At the rev-vdW-DF2 level, the elementary step SiH4(ad) → SiH3(ad) + H(ad) on acac-modified Ir(211) (ligand density 1.6 nm⁻²) (1.82 nm² cell, acac: acetylacetonate) (remark: not checked against measurements; the layer rearranges into a lower form than its reference; it may split as it lands; a bond is so stretched that an adsorbate may be little more than its pieces; the layer rearranges into a higher form than its reference, and a lower one may exist; an adsorbed state may be short-lived; the layer has a lower arrangement that the search missed; the search may have missed a lower arrangement of the layer) shows a reaction energy (each species adsorbed separately) of -2.63 eV.

At the rev-vdW-DF2 level, the surface dissociation step O2(ad) → 2 O(ad) on rhodium(111) with a pre-existing oxygen coverage of 9.9 atoms per nm² (surface cell area 1.01 nm²) (remark: not checked against measurements; the layer rearranges into a higher form than its reference, and a lower one may exist; the search may have missed a lower arrangement of the layer) shows a reaction energy (each species adsorbed separately) of -1.65 eV.